First-principles data

Compound & Space group & Case & Method & Remark & Result \\
\hline
TiVWGe$_6$ & P2 & [010] axis strained uniaxially by +2.4% & MACE-MPA-0 (machine-learned potential) & - & strain energy 7.413 meV/atom; tension-positive uniaxial stress 6.373 GPa \\
V4CN3 & Pm-3m & -1.2% uniaxial strain along [001] & PBEsol & doubtful & strain energy 2.918 meV/atom \\
PbSnO2 & - & sheet, +2% uniaxial strain in its plane, at right angles to a shortest lattice vector & PBE & - & strain energy 0.421 meV/atom; uniaxial stress (tension positive) 0.171 N/m \\
TiSSe & - & free-standing 2D crystal, in-plane uniaxial ε = +2.4%, ⊥ shortest lattice translation & MACE-MPA-0 (machine-learned potential) & - & strain energy 4.499 meV/atom; uniaxial stress (tension positive) 1.667 N/m \\
TaWN$_2$ & P$\bar{6}$m2 & biaxially strained by -1.5% in the (10$\bar{1}$0) plane & PET-MAD-S 1.6 (machine-learned potential) & - & strain energy 8.888 meV/atom; mean in-plane stress σ$_∥$ (positive = tensile) -9.222 GPa \\
Sn$_3$GeSi$_2$N$_8$ & Pm & [010] axis strained uniaxially by -0.75% & PBE & - & strain energy 0.766 meV/atom; tension-positive uniaxial stress -2.236 GPa \\
TiMoN2 & P63/mmc & +2% biaxial strain in the (0001) plane & PET-OMAD-S (machine-learned potential) & - & strain energy 14.15 meV/atom; mean in-plane stress σ$_∥$ (positive = tensile) 11.34 GPa \\
GaAl3N4 & Pm & +2.4% uniaxial strain along [100] & PET-OMAD-S (machine-learned potential) & - & strain energy 5.637 meV/atom; tension-positive uniaxial stress 7.103 GPa \\
ordered Si$_{0.5}$Ge$_{0.25}$Sn$_{0.25}$ & P$\bar{4}$m2 & [110] axis strained uniaxially by -1.6% & GFN1-xTB (tight binding) & - & strain energy 1.228 meV/atom; tension-positive uniaxial stress -0.941 GPa \\
SnGe3Si2N8 & Pm & -0.5% biaxial strain in the (010) plane & MACE-MPA-0+D3(BJ) (machine-learned potential) & - & strain energy 0.652 meV/atom; mean in-plane stress σ$_∥$ (positive = tensile) -1.734 GPa \\
Ca$_4$ZnO$_5$ & I4/mmm & [001] axis strained uniaxially by +1.6% & rigid-ion Morse (force field) & - & strain energy 2.397 meV/atom; tension-positive uniaxial stress 3.618 GPa \\
cubic perovskite CsHgCl$_3$ & - & [110] axis strained uniaxially by +1.5% & PBE & - & strain energy 0.537 meV/atom; tension-positive uniaxial stress 0.375 GPa \\
Cr2O3 & R-3c & -0.5% biaxial strain in the (11-20) plane & rigid-ion Morse (force field) & - & strain energy 0.609 meV/atom; mean in-plane stress σ$_∥$ (positive = tensile) -2.009 GPa \\
SnWO$_5$ & Pmn2$_1$ & [001] axis strained uniaxially by +2.4% & PET-OMAD-S (machine-learned potential) & - & strain energy 3.456 meV/atom; tension-positive uniaxial stress 3.250 GPa \\
CsPbBr$_2$I & P4/mmm & +1.6% biaxial strain parallel to (100), zero out-of-plane strain & PET-OMat-S (machine-learned potential) & - & strain energy 3.151 meV/atom; mean in-plane stress σ$_∥$ (positive = tensile) 0.650 GPa \\
CsRbBi$_2$F$_8$ & P2/m & +1% biaxial strain parallel to (010), zero out-of-plane strain & PBEsol & - & strain energy 1.183 meV/atom; mean in-plane stress σ$_∥$ (positive = tensile) 0.976 GPa \\
HfVS$_4$ & - & free-standing 2D crystal, in-plane uniaxial ε = -1.6%, ⊥ shortest lattice translation & SevenNet-l3i5 (machine-learned potential) & - & strain energy 1.362 meV/atom; uniaxial stress (tension positive) -0.794 N/m \\
WMoS4 & - & sheet, +0.75% biaxial strain in its plane & PBE & - & strain energy 1.492 meV/atom; mean in-plane stress (σ$_{xx}$ + σ$_{yy}$)/2 (negative in compression) 1.235 N/m \\
ordered AlAs$_{0.5}$Sb$_{0.5}$ & R3m & biaxially strained by +1% in the (0001) plane & PBEsol & - & strain energy 2.020 meV/atom; mean in-plane stress σ$_∥$ (positive = tensile) 1.255 GPa \\
Ba$_2$ZrPbO$_6$ & Fm$\bar{3}$m & biaxially strained by -1% in the (001) plane & PET-OMat-S (machine-learned potential) & - & strain energy 2.567 meV/atom; mean in-plane stress σ$_∥$ (positive = tensile) -2.670 GPa \\
ordered Hf$_{0.25}$Ti$_{0.75}$O$_2$ & Cm & shear strain of +4.5% between the [100] and [010] directions & PBEsol & - & strain energy 2.815 meV/atom; shear stress τ 1.618 GPa \\
BaPbZr$_2$O$_6$ & P4/mmm & ε = +3% along [110], all other strain components zero & PBEsol & - & strain energy 10.32 meV/atom; tension-positive uniaxial stress 7.798 GPa \\
mohite (Cu$_2$SnS$_3$) & - & biaxially strained by +1.6% in the (100) plane & PBE+D3 & - & strain energy 4.429 meV/atom; mean in-plane stress σ$_∥$ (positive = tensile) 2.150 GPa \\
SbBiN$_2$O & Cc & shear strain of +3.6% between the [010] and [001] directions & r²SCAN & - & strain energy 2.606 meV/atom; shear stress τ 1.369 GPa \\
KYF$_4$ & R$\bar{3}$m & ε = -3.6% along [11$\bar{2}$0], all other strain components zero & PBEsol & - & strain energy 8.501 meV/atom; tension-positive uniaxial stress -4.328 GPa \\
K6Si2O7 & P21/c & +2.4% uniaxial strain along [010], other dimensions held & PBEsol & - & strain energy 2.423 meV/atom; tension-positive uniaxial stress 1.865 GPa \\
ordered In$_{0.25}$Al$_{0.75}$P & R3m & biaxially strained by +0.75% in the (10$\bar{1}$0) plane & PET-MAD-S 1.6+D3(BJ) (machine-learned potential) & - & strain energy 1.250 meV/atom; mean in-plane stress σ$_∥$ (positive = tensile) 1.179 GPa \\
tetragonal AgInS$_2$ & - & biaxially strained by -2% in the (110) plane & SevenNet-l3i5 (machine-learned potential) & - & strain energy 5.071 meV/atom; mean in-plane stress σ$_∥$ (positive = tensile) -1.598 GPa \\
LaCu2InO4 & C2/m & +2% biaxial strain in the (001) plane & PBE & - & strain energy 5.831 meV/atom; mean in-plane stress σ$_∥$ (positive = tensile) 2.843 GPa \\
MoSTe & P$\bar{3}$m1 & biaxially strained by +1.6% in the (0001) plane & PBE+D3(BJ) & - & strain energy 6.366 meV/atom; mean in-plane stress σ$_∥$ (positive = tensile) 3.159 GPa \\
antiperovskite Ca$_3$SnO & Pm$\bar{3}$m & ε = +2.25% along [001], all other strain components zero & LDA & - & strain energy 3.983 meV/atom; tension-positive uniaxial stress 2.583 GPa \\
SnPb$_2$S$_3$ & I4/mmm & [001] axis strained uniaxially by +0.75% & PBE & - & strain energy 0.542 meV/atom; tension-positive uniaxial stress 0.866 GPa \\